With r²SCAN, we obtain for the (0001) face of Ta-Rh compound TaRh$_{3}$ (P6$_{3}$/mmc) (t$_{film}$ = 11.0 Å) an electronic DOS in a window of about ±0.2 eV centered on the Fermi energy of 1.140 states/eV per atom.